Calculated properties

Q: What does CCSD(T)//PBE0-D3(BJ) give for the gas-phase reaction SbH2(iPr) → SbH + C3H8 (remark: not checked against measurements; the products need a change of spin)?
A: The activation enthalpy at 298 K (one step) is 170.7 kJ/mol.

Task: estimate the r²SCAN+rVV10 result for Ni_ads on free-standing monolayer penta-PdSe₂.
Answer: most stable charge with Fermi level in mid gap 0.00 e

Q: What does HSE give for NbVP (Pnma) (r2SCAN structure, axes b < a < c)?
A: The product ρλ of resistivity and mean free path (constant mean free path, along a) is 10.0 ×10⁻¹⁶ Ω m², the product ρλ of resistivity and mean free path (constant mean free path, along b) is 12.3 ×10⁻¹⁶ Ω m², the product ρλ of resistivity and mean free path (constant mean free path, along c) is 13.8 ×10⁻¹⁶ Ω m² and the product ρλ of resistivity and mean free path (constant mean free path, from the conductivity's mean over directions) is 11.8 ×10⁻¹⁶ Ω m².

Task: estimate the r²SCAN result for the magnesium interstitial (Mgᵢ) in Si₂ON₂ (disilicon dinitride oxide) (No. 36).
Answer: Bader charge of the Mg atom (defect charge +2) 1.77 e and Bader charge of the Mg atom (defect charge 0) 1.75 e